{"compound": "bixbyite indium oxide", "system": "silver at the indium position, charge state 0, at the In site coordinated by 6 O at 2.13–2.23 Å", "method": "r2SCAN", "remark": "such values missed their lab check, which had only other elements", "mean initial-state In 3d binding energy shift of 2 atoms at 3.3 Å from the defect centre, relative to the pristine crystal [eV]": 0.13, "mean initial-state In 3d binding energy shift of 2 atoms at 3.4 Å from the defect centre, relative to the pristine crystal [eV]": -0.11, "mean initial-state In 3d binding energy shift of 2 atoms at 3.5 Å from the defect centre, relative to the pristine crystal [eV]": -0.15, "mean initial-state In 3d binding energy shift of 2 atoms at 3.7 Å from the defect centre, relative to the pristine crystal [eV]": 0.10, "defect-induced change in the 3d binding energy of one indium atom 3.8 Å from the center of the defect (initial-state model, relative to the perfect crystal) [eV]": 0.08, "mean initial-state In 3d binding energy shift of 2 atoms at 3.9 Å from the defect centre, relative to the pristine crystal [eV]": -0.19}
{"compound": "IGZO", "space_group": "P2/m, no. 10", "system": "fluorine at the oxygen position complexed with nitrogen at the oxygen position, row-ordered Ga/Zn, charge state 0, at two O sites, one coordinated by 2 Ga (1.88–2.15 Å) and 2 Zn (1.97 Å), the other by 2 Ga (1.89–1.90 Å) and 2 Zn (1.99–2.34 Å)", "method": "r2SCAN", "remark": "such values missed their lab check, which had only other elements", "defect-induced change in the 3d binding energy of one indium atom 4.1 Å from the center of the defect (initial-state model, relative to the perfect crystal) [eV]": 0.05}
{"compound": "zinc-blende InP", "space_group": "F-43m", "system": "O on P's site next to interstitial H, charge +2", "method": "r2SCAN", "remark": "such values missed their lab check, which had only other elements; one k-point can split like atoms by about 0.3 eV", "defect-induced change in the 3d binding energy of one indium atom 4.2 Å from the center of the defect (initial-state model, relative to the perfect crystal) [eV]": 1.12, "average initial-state P 2p core-level shift (CLS, binding-energy scale) from pristine bulk for 2 atoms in the shell 4.2 Å from the defect center, lower in value of the shell's 2 environments [eV]": 0.48, "phosphorus 2p initial-state chemical shift in binding energy, referenced to the perfect lattice and averaged over the 2 atoms in the higher-valued of 2 distinct sets lying 4.2 Å from the centre of the defect [eV]": 0.54, "defect-induced change in the 2p binding energy of one phosphorus atom 5.1 Å from the center of the defect (initial-state model, relative to the perfect crystal) [eV]": 0.62, "mean initial-state P 2p binding energy shift of 2 atoms at 5.2 Å from the defect centre, relative to the pristine crystal [eV]": 0.62}